Computed values

## ScIn3GaN5 (R3m, #160), biaxial ε∥ = -1.5%, (0001) plane
HISS results
volume: 13.9 Å³ per atom

## AlZrZn2 (P4/mmm, #123)
SOGGA results
lowest optical phonon at the zone centre (negative if imaginary): 133.9 cm⁻¹

## ScRh3B2 (P6/mmm, #191)
GGA-PBEsol results
remark: without LO-TO splitting
top optical phonon: 655 cm⁻¹

## Sr3PdAs4 (Immm, #71), biaxial ε∥ = +1.2%, (001) plane
MACE-MPA-0 (machine-learned potential) results
volume: 27.8 Å³ per atom